Simulation summary

According to LDA, tetragonal HfO<sub>2</sub> (P42/nmc) with anion-sublattice substitution of 1.56% N and 1.56% H (Hf<sub>32</sub>O<sub>62</sub>NH cell at its equilibrium lattice parameters) (remark: not checked against measurements) has a shortest axis of the pseudocubic unit cell of 5.004 Å, a median of the three pseudocubic lattice parameters of 5.004 Å and a longest pseudocubic lattice constant of 5.094 Å. At the RPBE//r²SCAN+rVV10 level, the reaction O-AlMeCl* + H2O → O-AlMe(OH)* + HCl (co-reactant's ligand exchange; following O-H* + AlMe2Cl → O-AlMeCl* + CH4; the grafted Al is bonded to one O and one OH of the surface) on SiO<sub>2</sub>(101) (α-cristobalite, 4.9 single silanols/nm²) (simulation cell of area 1.63 nm²) (remark: r2SCAN+rVV10 missed its lab check on barriers; a higher saddle may lie on the way) shows a barrier height ΔE‡ referenced to the adsorbed reactant state of 1.43 eV, a TS energy relative to isolated reactants of 0.61 eV and a reverse activation barrier, highest minimum-to-saddle-point rise of 0.56 eV. According to rev-vdW-DF2 on r²SCAN+rVV10 geometries, the reaction Ge-Se + NH3 → Ge-NH2 + H-Se of one molecule with one Ge-Se bond in non-crystalline GeSe<sub>2</sub> (single typical site: bond length 2.35 Å, Ge under attack with 4 Se neighbors, departing Se with 2 Ge neighbors and a bond angle of 107°) (remark: the same calculation in r2SCAN+rVV10 missed its lab check on reaction energies; a learned potential made the glass) has a Δ<sub>r</sub>E relative to the infinitely separated molecule and glass, negative if exoergic of 0.72 eV. According to HSE06, a strontium-on-gallium substitution in monoclinic ordered Ga<sub>0.125</sub>Al<sub>0.875</sub>N (Cm) (atomically ordered alloy) (remark: a lower state may be missing; not checked against measurements) has a zero-phonon line for electron capture in charge state 0 of 3.88 eV, a Franck-Condon shift d<sub>FC</sub> for capture of an electron by a center of charge 0 of 0.82 eV, an avg. phonon energy (e⁻ capture at q = 0) of 73 meV, a lower bound on the Huang–Rhys factor S for electron capture in charge state 0 of 11.2, a classical barrier for electron capture by multiphonon emission at a center of charge 0 of 2.86 eV and a peak emission energy E<sub>em</sub> for electron capture at charge 0 (if radiative) of 3.06 eV. At the PW6B95-D3(BJ) on a saddle from the learned potential OrbMol-v2 level, the gas-phase formation of WH<sub>2</sub>Cl<sub>4</sub> and SiH<sub>3</sub>Cl from WHCl<sub>5</sub> and SiH<sub>4</sub> via ligand exchange (remark: not checked against measurements; DFT didn't confirm this saddle) shows a singlet TS electronic energy with respect to the isolated reactants of 9.7 kJ/mol. At the HSE06 on r²SCAN geometries level, an O atom (bonded to 3 Ga; 3.65 Å from the defect) at interstitial H (charge -1; as H on metal; nearest metals Ga at 1.5 Å, Ga at 2.7 Å, Ga at 2.9 Å, In at 3.2 Å and Ga at 3.3 Å) in non-crystalline In-Ga oxide of metal composition In:Ga = 1:5 (remark: such values missed their lab check; a learned potential made the glass; usually not the lowest form at this charge; includes a lasting rearrangement of the glass) shows a nuclear quadrupole coupling constant C_Q of ¹⁷O of 5.88 MHz. According to HSE06-D3(BJ)//r²SCAN+rVV10, the etch step (*N)2Si(OH)2 + H2O(g) + H2O(g) → (*N)Si(OH)3 + *NH + H2O(g) (H2O breaking the Si-N back bond, with a second H2O as the proton's relay; once the site has reacted with 1 H2O; the site also has a dative bond to *NH2) on (0001) face of beta-Si<sub>3</sub>N<sub>4</sub> carrying 6.0 OH and 6.0 NH groups per square nanometer (in-plane cell area of 1.50 nm²) (remark: not checked against measurements; includes the relief of any strain from the step before; the surface is metastable, as it has a lower form) has a reaction energy from separated reactants to separated products of 0.19 eV and an energy of reaction from infinitely separated reactants to surface-bound products prior to desorption of -0.24 eV. At the r²SCAN with HSE06 band edges level, a platinum-on-magnesium substitution in cubic ordered Mg<sub>0.25</sub>Zn<sub>0.75</sub>Se (P-43m) (atomically ordered alloy) shows a zero-phonon line for electron capture in charge state +1 of 1.69 eV, a Franck-Condon shift d<sub>FC</sub> for capture of an electron by a center of charge +1 of 0.34 eV, an avg. phonon energy (e⁻ capture at q = +1) of 17 meV, a lower bound on the Huang–Rhys factor S for electron capture in charge state +1 of 20.4, a classical barrier for electron capture by multiphonon emission at a center of charge +1 of 1.34 eV and a free-to-bound emission linewidth at 300 K (electron capture in charge state +1) of 0.32 eV. According to HSE06 on r²SCAN geometries, an H atom (neighbours Ga at 1.64 Å (which has 3 O), In at 1.98 Å (5 O); nearest O at 2.52 and 2.55 Å) at interstitial H (charge -1; as H on metal; nearest metals Ga at 1.6 Å, In at 2.0 Å, In at 3.1 Å, In at 3.3 Å and In at 3.4 Å) in amorphous 4:1:1 indium-gallium-zinc oxide (remark: such values missed their lab check, which had only other elements; a learned potential made the glass; usually not the lowest form at this charge; includes a lasting rearrangement of the glass) has a ²H NMR quadrupolar coupling parameter C_Q of 0.079 MHz and a quadrupole asymmetry parameter η of 0.12. At the rev-vdW-DF2 level, coplanar C_Te–V_Te defect pair in 2D 2H-MoTe<sub>2</sub> (free-standing monolayer) (remark: a lower bound, as the guest's own compounds aren't counted; not checked against measurements) shows a charge-neutral formation energy, Mo-rich limit, C from graphite of 4.17 eV and a charge-neutral formation energy, Te-rich limit, C from graphite of 4.70 eV. According to optB86b-vdW, a bilayer van der Waals heterostructure of MgBr<sub>2</sub> on ZrSe<sub>2</sub> in the antiparallel AbC BaC configuration (stacking order: bottom → top, anions: uppercase, in-plane lattices: strained to match) (remark: not checked against measurements; sensitive to the choice of valence shells) has an energy difference relative to the AbC AcB stacking configuration of 9.32 meV per unit cell and a distance from the top atomic plane of the lower layer to the bottom atomic plane of the upper layer of 3.237 Å. According to r²SCAN molecular dynamics, the Ga primary knock-on atom (PKA) in hexagonal GaN (gallium mononitride) (P6<sub>3</sub>mc) (wurtzite phase, recoil atom with 4 N bonds, 192-atom simulation cell, 0 K, recoil direction [0.78 0.11 -0.89 -1] at 52° to a bonded neighbour, trajectory missing the Ga atom 4.4 Å ahead by 1.1 Å, one trajectory, 29.7 eV recoil) has a potential energy relative to the perfect crystal at 58.24 fs of 18.40 eV, a potential energy relative to the perfect crystal at 86.42 fs of 22.84 eV, a potential energy relative to the perfect crystal at 131.15 fs of 21.90 eV, a potential energy relative to the perfect crystal at 193.09 fs of 18.90 eV, a potential energy relative to the perfect crystal at 288.91 fs of 17.77 eV and a potential energy relative to the perfect crystal at 436.28 fs of 17.55 eV.